Simulation summary

Within the study of doping limits (r2SCAN+rVV10, against HSE06's band edges), Zn15SnTe16 (I-43m) is found to have an EF − EV at the p-type doping limit of -0.60 eV and a depth of the n-type pinning level below the bottom of the conduction band of 1.34 eV.
ZnGa2TeSe3 (P1) was studied in the study of doping limits (r2SCAN+rVV10, against HSE06's band edges), where its EF − EV at the p-type doping limit equals 0.57 eV, its depth of the n-type pinning level below the bottom of the conduction band equals 0.62 eV and its min(n-type doping limit below CBM, p-type doping limit above VBM) equals 0.57 eV.
CaIn3GeN5 (C2221) was studied in the study of doping limits (r2SCAN, against HSE06's band edges), where its EF − EV at the p-type doping limit equals 2.18 eV and its depth of the n-type pinning level below the bottom of the conduction band equals -1.58 eV.
Within the study of doping limits (r2SCAN+rVV10, against HSE06's band edges), PdCO3 (P21/m) is found to have an EF − EV at the p-type doping limit of -4.15 eV and a depth of the n-type pinning level below the bottom of the conduction band of -2.61 eV.
Within the study of doping limits (r2SCAN, against HSE06's band edges), Cd3SnAsPSe2 (Pmm2) is found to have an EF − EV at the p-type doping limit of 0.05 eV and a depth of the n-type pinning level below the bottom of the conduction band of -0.63 eV.
ScSiTe3 (P-1) was studied in the study of doping limits (r2SCAN+rVV10, against HSE06's band edges), where its EF − EV at the p-type doping limit equals -0.21 eV and its depth of the n-type pinning level below the bottom of the conduction band equals -0.03 eV.
Within the study of doping limits (r2SCAN, against HSE06's band edges), CaCu2TiO4 (P2/c) is found to have an EF − EV at the p-type doping limit of -0.28 eV and a depth of the n-type pinning level below the bottom of the conduction band of 1.19 eV.
BaSnTeSe (P4/nmm) was studied in the study of doping limits (r2SCAN, against HSE06's band edges), where its EF − EV at the p-type doping limit equals -0.36 eV and its depth of the n-type pinning level below the bottom of the conduction band equals 0.45 eV.
Within the study of doping limits (r2SCAN+rVV10, against HSE06's band edges), lanthanum oxytelluride (La2O2Te) (I4/mmm) is found to have an EF − EV at the p-type doping limit of -0.40 eV and a depth of the n-type pinning level below the bottom of the conduction band of -0.86 eV.
Within the study of doping limits (r2SCAN+rVV10, against HSE06's band edges), Zr7Ni8Sn4Sb4 (I-4m2) is found to have an EF − EV at the p-type doping limit of 0.88 eV and a depth of the n-type pinning level below the bottom of the conduction band of -0.57 eV.
Sn2GeO6 (Pbcn) was studied in the study of doping limits (r2SCAN, against HSE06's band edges), where its EF − EV at the p-type doping limit equals 1.24 eV and its depth of the n-type pinning level below the bottom of the conduction band equals -1.98 eV.
La4Y2Cu3P3O6 (Cmcm) was studied in the study of doping limits (r2SCAN, against HSE06's band edges), where its EF − EV at the p-type doping limit equals -0.84 eV and its depth of the n-type pinning level below the bottom of the conduction band equals 0.52 eV.
Within the study of doping limits (r2SCAN, against HSE06's band edges), LiAlSnSiN4 (I-4) is found to have an EF − EV at the p-type doping limit of 1.62 eV and a depth of the n-type pinning level below the bottom of the conduction band of 0.79 eV.
4H-indium nitride was studied in the study of doping limits (r2SCAN, against HSE06's band edges), where its EF − EV at the p-type doping limit equals 0.07 eV and its depth of the n-type pinning level below the bottom of the conduction band equals -3.05 eV.
Within the study of doping limits (r2SCAN+rVV10, against HSE06's band edges), RbSb (P21/c) is found to have an EF − EV at the p-type doping limit of -0.56 eV and a depth of the n-type pinning level below the bottom of the conduction band of -0.39 eV.
WP6O9 (P63/mmc) was studied in the study of doping limits (r2SCAN, against HSE06's band edges), where its EF − EV at the p-type doping limit equals 0.19 eV and its depth of the n-type pinning level below the bottom of the conduction band equals 0.23 eV.
Al2GeSe4 (R-3m) was studied in the study of doping limits (r2SCAN+rVV10, against HSE06's band edges), where its EF − EV at the p-type doping limit equals 0.43 eV, its depth of the n-type pinning level below the bottom of the conduction band equals 1.15 eV and its min(n-type doping limit below CBM, p-type doping limit above VBM) equals 0.43 eV.
Within the study of doping limits (r2SCAN+rVV10, against HSE06's band edges), AlTe (R-3m) is found to have an EF − EV at the p-type doping limit of -0.79 eV.
Within the study of doping limits (r2SCAN, against HSE06's band edges), La2SiO4Te (Pbcm) is found to have an EF − EV at the p-type doping limit of -0.08 eV and a depth of the n-type pinning level below the bottom of the conduction band of 0.91 eV.
Within the study of doping limits (r2SCAN+rVV10, against HSE06's band edges), BeGeP2 (I-42d) is found to have an EF − EV at the p-type doping limit of -0.17 eV and a depth of the n-type pinning level below the bottom of the conduction band of -0.21 eV.
SnGeTe2 (Pmn21) was studied in the study of doping limits (r2SCAN+rVV10, against HSE06's band edges), where its EF − EV at the p-type doping limit equals -0.54 eV and its depth of the n-type pinning level below the bottom of the conduction band equals 0.16 eV.
Within the study of doping limits (r2SCAN, against HSE06's band edges), rock-salt magnesium selenide (Fm-3m) is found to have an EF − EV at the p-type doping limit of -0.08 eV, a depth of the n-type pinning level below the bottom of the conduction band of -0.29 eV and a max(n-type doping limit below CBM, p-type doping limit above VBM) of -0.08 eV.
BaWS4 (I41/acd) was studied in the study of doping limits (r2SCAN+rVV10, against HSE06's band edges), where its EF − EV at the p-type doping limit equals 0.88 eV, its depth of the n-type pinning level below the bottom of the conduction band equals -0.18 eV and its min(n-type doping limit below CBM, p-type doping limit above VBM) equals -0.18 eV.
Within the study of doping limits (r2SCAN+rVV10, against HSE06's band edges), Sr3TeS2 (Immm) is found to have an EF − EV at the p-type doping limit of -0.47 eV, a depth of the n-type pinning level below the bottom of the conduction band of -1.27 eV and a max(n-type doping limit below CBM, p-type doping limit above VBM) of -0.47 eV.
Within the study of doping limits (r2SCAN+rVV10, against HSE06's band edges), ScInSe2 (P63/mmc) is found to have an EF − EV at the p-type doping limit of -0.82 eV and a depth of the n-type pinning level below the bottom of the conduction band of 0.60 eV.
AgScS2 (P3m1) was studied in the study of doping limits (r2SCAN, against HSE06's band edges), where its EF − EV at the p-type doping limit equals 0.74 eV, its depth of the n-type pinning level below the bottom of the conduction band equals 1.29 eV and its min(n-type doping limit below CBM, p-type doping limit above VBM) equals 0.74 eV.
Within the study of doping limits (r2SCAN+rVV10, against HSE06's band edges), Cd2GeTeSe3 (P1) is found to have an EF − EV at the p-type doping limit of 0.24 eV and a depth of the n-type pinning level below the bottom of the conduction band of 0.05 eV.
Within the study of doping limits (r2SCAN+rVV10, against HSE06's band edges), In7AlAs8 (P-42m) is found to have an EF − EV at the p-type doping limit of -0.46 eV and a depth of the n-type pinning level below the bottom of the conduction band of -1.01 eV.
Ba3NF3 (P21/m) was studied in the study of doping limits (r2SCAN, against HSE06's band edges), where its EF − EV at the p-type doping limit equals 1.09 eV.
Within the study of doping limits (r2SCAN+rVV10, against HSE06's band edges), In4GaAs5 (I-4) is found to have an EF − EV at the p-type doping limit of -0.62 eV and a depth of the n-type pinning level below the bottom of the conduction band of -1.00 eV.
Within the study of doping limits (r2SCAN, against HSE06's band edges), CaMgAl2Sn2N6 (Cm) is found to have an EF − EV at the p-type doping limit of 1.30 eV, a depth of the n-type pinning level below the bottom of the conduction band of 0.33 eV and a min(n-type doping limit below CBM, p-type doping limit above VBM) of 0.33 eV.
CaBi2Se4 (R-3m) was studied in the study of doping limits (r2SCAN+rVV10, against HSE06's band edges), where its EF − EV at the p-type doping limit equals 0.57 eV.